Calculated properties

At the r2SCAN+rVV10 level, NaZn3AlS5 (Pmn21) shows a magnetization M of 0.00 μB/atom.